First-principles data

| formula | symmetry | system | observed | theory | remark | result |
|---|---|---|---|---|---|---|
| Lu2AlNbO7 | Cm, #8 | biaxial ε∥ = +0.8%, (001) plane | - | PBEsol | doubtful | mh* (harmonic average over directions) 3.325 m0 |
| SiBr4 | I-43m | at 2 GPa | - | LDA | - | mh* (harmonic average over directions) 1.139 m0 |
| CTe14 | R-3m, #166 | - | - | LDA+SOC | - | mh* (harmonic average over directions) 0.470 m0 |
| K3Rb3H4F2 | C2, #5 | - | - | PBEsol+D3(BJ) | - | mh* (harmonic average over directions) 1.470 m0 |
| CO2 (carbon dioxide) | Pbcn, #60 | pressurized to 1.5 GPa | - | r2SCAN+rVV10 | doubtful | mh* (harmonic average over directions) 2.407 m0 |
| Hf2FePtSb2 | I-42d, #122 | biaxial ε∥ = +2.4%, (001) plane | - | PBEsol | - | mh* (harmonic average over directions) 0.392 m0; strain energy Es 18.84 meV/atom; mean in-plane stress σ∥ (positive = tensile) 6.235 GPa |
| Na3NbSe2Te2 | Fmm2 | - | - | r2SCAN+rVV10+SOC | - | mh* (harmonic average over directions) 0.498 m0 |
| ScSeF | Pmmn, #59 | - | - | r2SCAN+D3(BJ) | doubtful | mh* (harmonic average over directions) 0.476 m0 |
| CsHgN3O6 | R3 | -4.5% biaxial strain in the (0001) plane, other dimensions held | - | HSE06 | doubtful | mh* (harmonic average over directions) 1.182 m0 |
| monoclinic WO3 | P21/c | - | - | PBEsol | doubtful | mh* (harmonic average over directions) 1.806 m0 |
| C22H10Cl4N2 | P-1 | at 3 GPa | - | optB88-vdW | doubtful | mh* (harmonic average over directions) 1.837 m0 |
| wurtzite MgTe | P63mc | -4.5% uniaxial strain along [11-20] | - | PBEsol | - | mh* (harmonic average over directions) 0.463 m0; strain energy Es 7.412 meV/atom; longitudinal stress in uniaxial tension (+) or compression (−) -1.604 GPa |
| Tl4F3Br | Pmmm, #47 | - | - | PBEsol | doubtful | mh* (harmonic average over directions) 0.325 m0 |
| TiCoP | F-43m, #216 | - | - | LDA | - | mh* (harmonic average over directions) 1.368 m0; modulus of rigidity (Hill average) 116.5 GPa; modulus of elasticity (Hill average) 296.1 GPa; elastic constant C11 355.9 GPa; elastic constant C12 144.2 GPa |
| C18H10F2N2 | P21/c | - | - | HISS | doubtful | mh* (harmonic average over directions) 5.529 m0 |
| ZnGaAlS4 | I-4, #82 | pressurized to 1 GPa | - | r2SCAN | - | mh* (harmonic average over directions) 0.549 m0 |
| SrB2O3F2 | P31m, #157 | - | - | r2SCAN+rVV10 | doubtful | mh* (harmonic average over directions) 1.749 m0 |
| CaMg2P2 | I4/mmm | - | - | LDA | - | mh* (harmonic average over directions) 0.439 m0 |
| CsK3S2 | Ibam | - | - | PBEsol | doubtful | mh* (harmonic average over directions) 3.767 m0 |
| C8H6Te2 | P21/c, #14 | pressurized to 0.5 GPa | - | r2SCAN | doubtful | mh* (harmonic average over directions) 1.260 m0 |
| Al3GaSe6 | Cm, #8 | biaxial ε∥ = -1.5%, (001) plane | - | LDA | - | mh* (harmonic average over directions) 0.456 m0 |
| Al2SiO5 | Pnnm, #58 | strained +5.4% in shear between [100] and [001] | - | PBEsol | - | mh* (harmonic average over directions) 3.189 m0; strain energy Es 7.617 meV/atom; shear stress 4.185 GPa |
| Mg2MoO5 | Cmcm, #63 | pressurized to 5 GPa | - | r2SCAN | - | mh* (harmonic average over directions) 1.657 m0 |
| face-centered cubic Rn | - | - | - | MGGAC | doubtful | mh* (harmonic average over directions) 1.294 m0 |
| SiO2 (silica) | Cc, #9 | strained +3% in shear between [010] and [001] | - | HLE17 | doubtful | mh* (harmonic average over directions) 2.479 m0 |
| AgC2N3 (silver dicyanamide) | Cmcm, #63 | - | - | r2SCAN | doubtful | mh* (harmonic average over directions) 1.114 m0 |
| Mg2CdAs2O8 | P-1, #2 | lattice fixed to that of Mg2CuAs2O8 | - | AM05 | - | mh* (harmonic average over directions) 2.490 m0 |
| gamma-gallium selenide | R3m, #160 | - | GaSe (phase not stated): hole mass 0.5 m_e (density-of-states, approximate value, p-type, Hall constant) | rev-vdW-DF2 | - | mh* (harmonic average over directions) 0.188 m0 |
| tetragonal scheelite bismuth vanadate | I41/a, #88 | under uniaxial strain of -1% in the [001] direction | - | PBEsol | - | mh* (harmonic average over directions) 1.127 m0; strain energy Es 0.487 meV/atom; longitudinal stress in uniaxial tension (+) or compression (−) -1.254 GPa |
| Mg2BeCd3Te6 | P3m1 | -1% biaxial strain in the (0001) plane | - | mBJ | - | mh* (harmonic average over directions) 0.431 m0 |
| C4H5N3Te | P-1, #2 | - | - | rVV10 | doubtful | mh* (harmonic average over directions) 2.366 m0 |
| SiGe7 | P-4m2, #115 | pressurized to 4.5 GPa | - | r2SCAN | - | mh* (harmonic average over directions) 0.112 m0 |